Calculated properties

Crystal  System  Method  Remark  Effective electron correlation energy, U_eff, of the defect in charge state 0 [eV]
interstitial H near the SiO2/4H-SiC interfaces on both polar faces (model 3)  2.4 Å into a-SiO2 from interface 2 (C-face 4H-SiC(000-1)/SiO2), coordinated by 1 O in charge state +1, by 1 O in charge state -1  DFT-HSE06  one site in one model; includes a wider rearrangement of the stack; its rebonding leaves an atom further out short of a bond; involves a charge that breaks a bond of the interface's own; the H stays a proton, with its electrons on the stack's own atoms; its depth differs with its charge; this method missed its lab check  0.90